Simulation summary

crystal, system, theory, "binding energy of the complex ((N_O–Sc_Hf)^• formed from N_O^•• + Sc_Hf′, positive if bound) [eV]", "binding energy of the complex ((N_O–Sc_Hf)′′ formed from N_O′ + Sc_Hf′, positive if bound) [eV]"
m-hafnium dioxide, N–Sc complex (N_O–Sc_Hf), DFT-r2SCAN, 0.83, -0.37